First-principles data

Calculations on V2Mo13 (P-1) with r2SCAN yield an average Bader volume of V of 10.8 Å3 and an average Bader volume of Mo of 16.0 Å3. Calculations on Hf2ZrAl2 (P4/mbm, tetragonal) with r2SCAN yield an average Bader volume of Hf of 18.8 Å3, an average Bader volume of Zr of 19.4 Å3 and an average Bader volume of Al of 21.3 Å3. Calculations on Pd12AlBi3 (P4/mmm, tetragonal) with r2SCAN yield an average Bader volume of Pd of 16.7 Å3, an average Bader volume of Al of 7.8 Å3 and an average Bader volume of Bi of 18.7 Å3. With r2SCAN, we obtain for CsRbTiF6 (P312) an average Bader volume of Cs of 38.5 Å3, an average Bader volume of Rb of 26.2 Å3, an average Bader volume of Ti of 6.5 Å3 and an average Bader volume of F of 17.5 Å3.